DFT results

r²SCAN run on ZrTa2C3 (P-3m1, #164), neutral H_i, 36-atom cell, from the pure elements finished: formation energy = 1.11 eV